We ran PET-OMAD-S (machine-learned potential) on In4Ga2P5As (space group Pm) and found that its volume is 24.0 Å³ per atom.
When ZnSn2GeO4 (space group Cm, #8) is calculated with PBE, the volume is 17.1 Å³ per atom.
When YSc2AlN4 (space group Pmm2) is calculated with HSE06, the calculated smallest direct gap is 1.388 eV.
We ran SCAN on ScAg3C (space group Pm-3m, #221) and found that its calculated band gap is 0.00 eV.
When NbAl2 (space group Fm-3m, #225) is calculated with PBEsol, the volume is 19.8 Å³ per atom.
We ran PBE on Fe2PtNi (space group Cmmm) (-1% uniaxial strain along [001]) and found that its lattice constant a is 5.202 Å, its lattice constant b is 7.453 Å, its lattice constant c is 2.620 Å, its density is 11.95 g/cm³, its mean distance to the nearest neighbour is 2.601 Å and its shortest distance from Ni to its first shell of neighbours is 2.601 Å.
When LiH (space group Fm-3m) (-1% uniaxial strain along [111]) is calculated with TASK, the calculated band gap is 5.35 eV.
We ran optB86b-vdW on Ta2TiVC4 (space group C2/m) (-1.2% uniaxial strain along [010]) and found that its density of states within about 0.2 eV of the Fermi level is 0.411 states/eV per atom.
We ran r2SCAN on HgSO4 (space group Pmn2_1, #31) and found that its calculated smallest direct gap is 2.438 eV.
We ran rigid-ion Morse (force field) on MgCoO2 (space group Pmc21) (-2.25% biaxial strain in the (001) plane) and found that its volume is 11.8 Å³ per atom.
When TaNbMoC3 (space group Imm2) is calculated with PET-OMat-S (machine-learned potential), the shear modulus (Hill average) is 175.2 GPa, the Young's modulus (Hill average) is 440.2 GPa, the Poisson's ratio (Hill average) is 0.257, the longitudinal speed of sound in a polycrystal is 7.256 km/s, the transverse speed of sound in a polycrystal is 4.152 km/s and the elastic Debye temperature is 616.6 K.
When SnSi2CGe2 (space group P3m1) (at 8 GPa) is calculated with rev-vdW-DF2, the calculated band gap is 0.00 eV.
We ran PBE on CaGa4O7 (space group C2/c, #15) (-3% strain along [001], no Poisson relaxation) and found that its mean distance to the nearest neighbour is 1.878 Å, its shortest distance from Ga to its first shell of neighbours is 1.816 Å and its longest distance from Ga to its first shell of neighbours is 1.899 Å.
When BaSnO2Te (space group P4/mmm, #123) is calculated with PBE, the elastic constant C33 is 111.6 GPa, the elastic constant C44 is 12.63 GPa, the Poisson's ratio (Hill average) is 0.282, the longitudinal speed of sound in a polycrystal is 4.094 km/s, the transverse speed of sound in a polycrystal is 2.255 km/s and the elastic Debye temperature is 263.4 K.
We ran PBE on B1 SnC and found that its volume is 13.8 Å³ per atom.
We ran PBEsol on Ru2Au2CdGe (space group P-6m2, #187) (remark: doubtful: it includes the strain energy of another functional's geometry) and found that its formation energy is 0.28 eV per atom.